| Crystal | Space group | Theory | Enthalpy of mixing ΔH_mix from the Pm end members InGaAlAs3 and InGaAlSb3 [meV atom⁻¹] |
|---|---|---|---|
| In2Ga2Al2Sb5As | Pm, #6 | DFT-PBEsol | 18.80 |